First-principles data

The reaction Si-H* + GaEt3 → Si-GaEt2* + C2H6 (ligand exchange on a hydrogen-ended surface) on H-saturated Si(100)-2×1 (two H per dimer, one on each Si) (1.18 nm² cell) was studied in HSE06-D3(BJ)//r2SCAN+rVV10 (remark: not checked against measurements), where its activation barrier (from the adsorbed state) equals 0.96 eV, its transition-state energy (relative to the separated reactants) equals 0.19 eV, its reverse barrier (from the adsorbed products) equals 1.67 eV and its overall barrier (largest rise from any state to a later one, desorption included) equals 0.96 eV.
The reaction Mg(C5H5)2(g) + H* → MgC5H5* + C5H6(g) (exchange with a surface group; the molecule's C atom bonds to the surface group's H atom, and the rest of the molecule stays on the surface) at a surface N adatom on GaN(0001)-2×2, N adatom structure, H-covered (1.05 nm² cell) was studied in ωB97M-V//r2SCAN+rVV10 (remark: not checked against measurements; the saddle covers only part of the step), where its activation barrier (from the adsorbed state) equals 1.88 eV, its transition-state energy (relative to the separated reactants) equals 0.68 eV, its reverse barrier (from the adsorbed state) equals 0.73 eV and its overall barrier (largest rise from any state to a later one, desorption included) equals 1.88 eV.
Within r2SCAN+rVV10, the reaction AcOH → OAc* + H* (by O-H scission, opening one of the surface's Si-N bonds; AcOH = acetic acid) on NH2/NH-terminated amorphous Si3N4 (4.3 NH2/nm², 4.3 NH/nm²) (1.16 nm² cell) (remark: this method missed its lab check on barriers; its edge-sharing tetrahedra may be unusually reactive; one patch of a glass that a learned potential made; the slab has a lower form) is found to have an activation barrier (from the adsorbed state) of 0.47 eV and a transition-state energy (relative to the separated reactants) of -0.55 eV.
Within r2SCAN+rVV10, the reaction AcOH → C2H3O2* + H* (by C-H scission; AcOH = acetic acid) on Co(0001) (clean surface) (0.84 nm² cell) (remark: this method missed its lab check on barriers) is found to have an activation barrier (from the adsorbed state) of 0.87 eV and a transition-state energy (relative to the separated reactants) of 0.00 eV.
The reaction iPrOH → C3H7O* + H* (by C-H scission; iPrOH = isopropanol) on Cu(111) (clean surface) (0.88 nm² cell) was studied in rev-vdW-DF2//r2SCAN+rVV10 (remark: r2SCAN+rVV10 missed its lab check on barriers; a structure isn't fully relaxed), where its activation barrier (from the adsorbed state) equals 1.34 eV and its transition-state energy (relative to the separated reactants) equals 0.82 eV.
Within ωB97M-V//r2SCAN+rVV10, the ligand transfer F* + GeCl4 → Cl* + GeFCl3, which hands Cl to a top Al atom (originally bonded to 5 F) on α-AlF3(01-12) at its fivefold site (1.92 nm² cell) (remark: r2SCAN+rVV10 missed its lab check on barriers; a lower path may exist) is found to have an activation barrier (from the adsorbed state) of 0.51 eV, a transition-state energy (relative to the separated reactants) of -0.20 eV and a reverse barrier (from the adsorbed products) of 0.18 eV.
The reaction Si-O + H2O → Si-OH + H-O of one molecule with one Si-O bond in amorphous Si42C10O64 cell representing H-free SiOC with 9 at.% C (at one 1.67 Å bond picked for a low transition state, with the attacked Si bonded to 4 O, and the leaving O to 2 Si at an angle of 133° to the bond) was studied in r2SCAN on r2SCAN+rVV10 geometries (remark: barely checked against measurements; the glass is a bond-switching model; other bonds change too; probably about 0.2 eV too low, to judge by coupled cluster on molecules; includes the molecule's move from another atom, where it may react more easily), where its activation barrier (from the molecule's lowest state beside the bond) equals 0.67 eV.
The reaction Si-O + H2O → Si-OH + H-O of one molecule with one Si-O bond in amorphous La2Si2O7 network (mean over 3 typical bonds) was studied in r2SCAN+rVV10 (remark: barely checked against measurements; a learned potential made the glass; probably about 0.2 eV too low, to judge by coupled cluster on molecules; the search is unsure in glasses with a metal; at some sites the attacked bond doesn't fully break; a higher saddle may lie on the way; at some sites a higher saddle may lie on the way; at some sites it includes the molecule's move from another atom, where it may react more easily), where its activation barrier (from the molecule's lowest state beside the bond) equals 1.34 eV.
The reaction MoO2Cl2 → MoO2Cl* + Cl* (dissociative adsorption) on Ru(0001), with a quarter layer of O in hcp hollows (2×2) (1.01 nm² cell) was studied in rev-vdW-DF2//r2SCAN+rVV10 (remark: r2SCAN+rVV10 missed its lab check on barriers; a barrierless path may exist; the path was followed in a higher electronic state), where its activation barrier (from the adsorbed state) equals 0.27 eV, its transition-state energy (relative to the separated reactants) equals -1.70 eV and its reverse barrier equals 0.30 eV.
Within r2SCAN+rVV10, the etch step HCl(g) → Cl (on 3 Rh) + H (on 3 Rh) (HCl breaking its H-Cl bond) on clean Rh(111) slab (0.99 nm² cell) (remark: not checked against measurements; no saddle was found; r2SCAN+rVV10's magnetism here may be an artefact) is found to have an activation barrier (from the start of the path) of 0.00 eV.
The reaction RuCp2 → C10H9Ru* + H* (by C-H scission; RuCp2 = bis(cyclopentadienyl)ruthenium) on bare W(110) (1.13 nm² cell) was studied in rev-vdW-DF2//r2SCAN+rVV10 (remark: r2SCAN+rVV10 missed its lab check on barriers; crowded by its periodic images; the adsorbed molecule has a nearly broken bond), where its activation barrier (from the adsorbed state) equals 0.08 eV.
Within HSE06-D3(BJ)//r2SCAN+rVV10 with a CCSD(T) cluster correction, the reaction GeCl2(g) + Cl* → GeCl3* (insertion in a surface bond) at a surface Ge atom next to Si on chlorine-terminated Si(001)-2×1 surface (2.36 nm² cell) (remark: not checked against measurements) is found to have an activation barrier (from the adsorbed state) of 0.82 eV, a transition-state energy (relative to the separated reactants) of 0.43 eV, a reverse barrier of 1.19 eV and an overall barrier (largest rise from any state to a later one) of 0.82 eV.
Within ωB97M-V//r2SCAN+rVV10, the reaction CH3* + H* → CH4(g) (recombinative desorption) at two neighbouring atoms of a step's edge (Si-CH3 and Si-H) on H-precovered 4H-SiC(000-1) surface with bilayer steps, bare only where the reaction needs open sites (2.62 nm² cell) (remark: r2SCAN+rVV10 missed its lab check on barriers; a spin crossing wasn't calculated; a state with two lone dangling bonds may have a lower, spin-polarized form) is found to have an activation barrier of 3.81 eV.
The etch step *AlF2 + HCl(g) → *AlF2-Cl + H (on 1 O) (HCl splitting its H-Cl bond) on amorphous Al2O3 with a surface F coverage of 7.2 nm⁻² (at a site with one Al that starts bonded to F at 1.65, F at 1.72, O at 1.79 and O at 1.82 Å, 1.11 nm² cell) was studied in RPBE//r2SCAN+rVV10 (remark: not checked against measurements; one patch of a glass that a learned potential made; one site of one small amorphous model; the surface is metastable, as it has a lower form), where its activation barrier (from the adsorbed state) equals 1.08 eV, its transition-state energy (relative to the separated reactants) equals 0.81 eV and its reverse barrier equals 0.26 eV.
The reaction O-HfCl3* + H2O → O-HfCl2(OH)* + HCl (co-reactant's ligand exchange; following O-H* + HfCl4 → O-HfCl3* + HCl; the grafted Hf is bonded to two O and one OH of the surface; one surface proton has also moved) on hydroxylated monoclinic HfO2(001), with 7.6 bridging OH per nm² (1.06 nm² cell) was studied in ωB97M-V//r2SCAN+rVV10 (remark: r2SCAN+rVV10 missed its lab check on barriers; a higher saddle may lie on the way; a lower path may exist; no saddle was found; the barrier may be largely the molecule's release from another site), where its activation barrier (from the adsorbed state) equals 1.55 eV.
The reaction O-H* + MoCl5 → O-MoCl4* + HCl on hydroxylated ZrO2(-111) in the monoclinic phase, with 4.5 bridging OH/nm² (1.33 nm² cell) was studied in HSE06-D3(BJ)//r2SCAN+rVV10 (remark: r2SCAN+rVV10 missed its lab check on barriers; a lower path may exist; includes a rearrangement of the surface), where its activation barrier (from the adsorbed state) equals 1.36 eV.